Computed values

| crystal | case | theory | remark | initial-state zinc 1s core-electron binding energy minus its mean value in the film without defects [eV] | change in the atom's initial-state Zn 1s binding energy on introducing the defect [eV] |
|---|---|---|---|---|---|
| amorphous InGaZnO4 with a low mass density of 4.75 g cm⁻³ | Zn atom (bonded to 3 O; to 4 O without the defect; 1.83 Å from the defect) at an O vacancy (charge 0; the missing O was bonded to 1 In, 1 Ga and 1 Zn; nearest metals In at 1.6 Å, Ga at 1.7 Å, Zn at 1.8 Å, In at 3.7 Å and Zn at 4.0 Å) | r2SCAN meta-GGA | not checked against measurements; a learned potential made the glass; with the core hole its sign may differ | 0.69 | 0.85 |